{"formula": "PtK₃P₂", "sg": "C2/c, no. 15", "xc": "r2SCAN+rVV10", "smallest phosphorus–phosphorus separation d_min [Å]": 2.19, "nearest-neighbour Pt–P distance [Å]": 2.26, "nearest-neighbour K–P distance [Å]": 3.18}